{"formula": "aminated monoclinic HfO2(001) (bridging NH2: 3.8 nm⁻², bridging OH: 3.8 nm⁻²)", "case": "Cl atom (in ClMoO2; bonded to Mo; accepting an H bond from N) of the adsorbed product of the step N-H* + MoO2Cl2 → N-MoO2Cl* + HCl, areal coverage of 0.95 per square nanometer", "xc": "r2SCAN on r2SCAN+rVV10 geometries", "remark": "the surface is metastable, as it has a lower form; the product may have lower forms", "ground-state QTAIM charge of Cl [e]": -0.57, "Bader charge on core-ionised Cl, counting the hole's positive charge [e]": 0.07, "adsorbate Bader electron gain in the core-hole state (overstates charge transfer)": 0.28}
{"formula": "Zr5Pb3Si", "sg": "P63/mcm", "case": "DFT-r2SCAN optimised crystal structure", "xc": "HSE06", "specific Sharvin conductance, (0001) plane [×10¹⁵ S/m²]": 0.393, "specific Sharvin conductance, (10-10) plane [×10¹⁵ S/m²]": 0.263, "specific Sharvin conductance, (11-20) plane [×10¹⁵ S/m²]": 0.269, "specific Sharvin conductance, (10-11) plane [×10¹⁵ S/m²]": 0.368}
{"formula": "bare C54-TiSi2(001) versus amorphous SiO2 with 4.1 OH per nm²", "case": "initial uptake of dicarbonyl(methylcyclopentadienyl)(nitrosyl)molybdenum with no inhibitor, precursor at 10 Pa", "xc": "transition-state theory on rev-vdW-DF2//r2SCAN+rVV10 (no better than guessing on published processes)", "remark": "this method missed its lab check on sticking probabilities; first steps on ideal surfaces, not a film's selectivity; one patch of a glass that a learned potential made; the slab has a lower form; this approach missed its lab check on selectivity; uptake on TiSi2(001) may be too high", "log10(rate on TiSi2(001) / rate on SiO2) at 150 °C": 15.3, "log10(rate on TiSi2(001) / rate on SiO2) at 250 °C": 13.4, "log10(rate on TiSi2(001) / rate on SiO2) at 350 °C": 12.0}
{"formula": "Si(100)-(2×1):H,OH with one of each on every dimer and all OH along the same edge of the row", "case": "B atom (bonded to 3 Cl, and to O of the surface) of intact adsorbed BCl3, areal coverage of 0.85 per square nanometer", "xc": "PBEsol ΔSCF on r2SCAN+rVV10 geometries", "remark": "not checked against measurements; at best metastable, as a reacted form is lower", "XPS chemical shift of B 1s vs. B bonded to 3 Cl in BCl3(g) [eV]": -2.37}
{"formula": "Si–Si oxidation reaction between the HO2⁻ anion and the SiF3–SiH3 molecular cluster model of silicon in water", "case": "stepwise oxidation mechanism, 3 additional explicit waters, etchant concentration 1 mol/L", "xc": "r2SCAN-D4/SMD//B3LYP-D4", "remark": "this method missed its lab check", "Gibbs energy of the fifth transition state relative to the separated reactants (Si-O forms, Si-Si breaks, O-O breaks and H transfer, 25 °C) [kJ/mol]": -56.1, "Gibbs free energy change from the separated reactants to the product complex at 25 °C [kJ mol⁻¹]": -595.8}
{"formula": "alpha-gallium nitride", "case": "Fe dopant on a Ga site paired with a N vacancy, charge +2, spin 2, about Cs symmetry, nucleus: Ga with 4 N at 1.94 to 1.96 Å, 3.09 Å from the atom with the most spin, mean of 2 alike", "xc": "HSE06", "remark": "the isotropic part lacks core polarization", "principal value of A(⁶⁹Ga) closest to zero [MHz]": 6.34, "⁶⁹Ga A-tensor eigenvalue of intermediate magnitude [MHz]": 7.20, "principal value of A(⁶⁹Ga) with the greatest magnitude [MHz]": 10.1}
{"formula": "amorphous Al2O3 surface bearing 7.2 OH groups per nm²", "case": "full inhibitor layer of butanal (bound by butanal → C4H8O*), 1.11 nm² surface unit cell, packing density 4.5 molecules/nm²", "xc": "r2SCAN+rVV10", "remark": "one patch of a glass that a learned potential made; some protons have moved; the slab has a lower form; this layer may not form", "average carbon–oxygen distance for the bonds that attach the adsorbate to the surface [Å]": 1.47, "average oxygen–aluminum distance for the bonds that attach the adsorbate to the surface [Å]": 1.79, "average carbon–aluminum distance for the bonds that attach the adsorbate to the surface [Å]": 2.39, "mean Bader charge of the largest adsorbed fragment of a molecule [e]": -0.11, "μ_cell(inhibited) − μ_cell(uninhibited), positive for the positive end outward [e Å]": 0.32}
{"formula": "shorted capacitor of monoclinic (P21/c) HfO2 (001) between Ti-ended TiN(111) electrodes", "case": "8 cation planes thick, clamped to the polar phase's lattice, twofold axis a along the polar phase's long axis, rock-salt TiN strained to fit the film, abrupt single-domain model", "xc": "PBEsol on r2SCAN+rVV10 geometries", "remark": "not checked against measurements", "magnitude of E_⊥ in the film [MV/cm]": 0.1}
{"formula": "the reaction SiI2N(CH3)2* → SiIN(CH3)2* + I* on Si-terminated tetragonal WSi2(112)", "xc": "harmonic transition-state theory on RPBE//rev-vdW-DF2", "lg(k_fwd/s⁻¹) at 200 °C": 11.9, "lg(k_fwd/s⁻¹) at 300 °C": 12.0, "lg(k_fwd/s⁻¹) at 400 °C": 12.0, "log10 k_b (s⁻¹ per site, unit coverages) at 300 °C": 7.3}
{"formula": "wurtzite AlN with In on 16.7% of the cation sites, with the dopants confined to every second basal plane", "case": "stress-free, Al40In8N48 cell", "xc": "r²SCAN", "ε_⊥^S (static, E ⊥ c)": 8.47, "static dielectric constant along c at fixed strain": 9.65}
{"formula": "bare copper(111)", "case": "imidazole adsorbed, A = 0.88 nm² per cell", "xc": "transition-state theory on optB88-vdW//r2SCAN+rVV10", "remark": "not checked against measurements", "Arrhenius activation energy of molecular desorption at 250 °C [eV]": 0.76, "decadic logarithm of the molecular desorption rate constant in s⁻¹ at 150 °C": 7.4, "decadic logarithm of the molecular desorption rate constant in s⁻¹ at 250 °C": 9.2, "decadic logarithm of the molecular desorption rate constant in s⁻¹ at 350 °C": 10.4, "decadic logarithm of the molecular desorption rate constant in s⁻¹ at 450 °C": 11.2}
{"formula": "Si2Cl6* decomposition to SiCl2SiCl3* + Cl* on the Si termination of C49-TiSi2(021) in the a < c < b cell setting", "xc": "RPBE//rev-vdW-DF2", "remark": "the reactant is unbound in this method, so this means little", "energy barrier for the surface reaction from the adsorbed initial state [eV]": 0.90}